Crystal; Symmetry; Case; lab value; Functional; Result
Al2S3; P-31m; spin polarisation off; Al2S3 (wurtzite): band gap = 4.1 eV (298 K); r²SCAN+rVV10; calculated band gap E_g 2.33 eV
AlZnMgLiTe4; I-4; -; -; r²SCAN+rVV10; bulk elastic modulus 38 GPa